First-principles data

According to HSE06, scandium on the aluminum site in normal spinel magnesium aluminium oxide (remark: this charge state isn't settled) has a distance from the Sc atom to its nearest neighbour, O (charge 0) of 2.05 Å and a displacement of the Sc atom from the lattice site (charge 0) of 0.00 Å.

According to DD-RSH-CAM, Sc on Ti's site in Pb2ZrTiO6 (R3m) (remark: this charge state isn't settled) has a distance from the Sc atom to its nearest neighbour, O (charge +3) of 2.00 Å, a displacement of the Sc atom from the lattice site (charge +3) of 0.24 Å, a distance from the Sc atom to its nearest neighbour, O (charge -1) of 2.05 Å and a displacement of the Sc atom from the lattice site (charge -1) of 0.04 Å.

According to DD-RSH-CAM, scandium on the strontium site in tausonite (strontium titanium trioxide) has a distance from the Sc atom to its nearest neighbour, O (charge +1) of 2.02 Å, a displacement of the Sc atom from the lattice site (charge +1) of 0.80 Å, a distance from the Sc atom to its nearest neighbour, O (charge 0) of 2.04 Å and a displacement of the Sc atom from the lattice site (charge 0) of 0.81 Å.

At the DD-RSH-CAM level, scandium on the yttrium site in trigonal yttrium oxide fluoride (remark: this charge state isn't settled) shows a distance from the Sc atom to its nearest neighbour, O (charge +4) of 1.97 Å, a displacement of the Sc atom from the lattice site (charge +4) of 0.58 Å, a distance from the Sc atom to its nearest neighbour, O (charge +3) of 2.06 Å, a displacement of the Sc atom from the lattice site (charge +3) of 0.51 Å, a distance from the Sc atom to its nearest neighbour, O (charge +2) of 2.04 Å and a displacement of the Sc atom from the lattice site (charge +2) of 0.40 Å.